DFT results

| Compound | Space group | Theory | Maximum principal index of refraction at λ = 532 nm |
|---|---|---|---|
| orthorhombic HgTa₂O₆ | Pbcn | r²SCAN with the gap of HSE06, with independent particles | 2.24 |